1. α-cristobalite SiO2(101) with 4.9 single silanols per nm², reaction O-Co(iPr-amd)* + H2O → O-Co(OH)* + HiPr-amd (co-reactant's ligand exchange; following O-H* + Co(iPr-amd)2 → O-Co(iPr-amd)* + HiPr-amd; the grafted Co is bonded to one O and one OH of the surface; iPr-amd = N,N'-diisopropylacetamidinato), 1.63 nm² cell: transition-state theory on HSE06-D3(BJ)//r2SCAN+rVV10 (remark: r2SCAN+rVV10 missed its lab check on barriers; a lower path may exist; the products lie above the transition state; the reference surface isn't in its lowest form; the reference surface relaxed to a lower form) log10 of the rate constant of crossing the barrier in s⁻¹ (from the adsorbed state, 100 °C) 9.9, log10 of the rate constant of crossing the barrier in s⁻¹ (from the adsorbed state, 200 °C) 10.5, log10 of the rate constant of crossing the barrier in s⁻¹ (from the adsorbed state, 300 °C) 10.9, log10 of the rate constant of crossing the barrier in s⁻¹ (from the adsorbed state, 400 °C) 11.2
2. clean (111) surface of germanium in its 2×2 adatom reconstruction, reaction Sb(CH3)3(g) → Sb(CH3)2* + CH3* (dissociative adsorption; Sb(CH3)2 goes to the Ge adatom and CH3 to the Ge rest atom) at an adatom and the nearest rest atom (bare Ge and bare Ge), in-plane supercell area 1.66 nm²: transition-state theory on HSE06-D3(BJ)//r2SCAN+rVV10 (remark: r2SCAN+rVV10 missed its lab check on barriers; a higher saddle may lie on the way; a spin crossing wasn't calculated; its electronic state is in doubt) log10 of the rate constant of crossing the barrier in s⁻¹ (from the adsorbed state, 300 °C) -0.9, log10 of the rate constant of crossing the barrier in s⁻¹ (from the adsorbed state, 400 °C) 1.1, log10 of the rate constant of crossing the barrier in s⁻¹ (from the adsorbed state, 500 °C) 2.7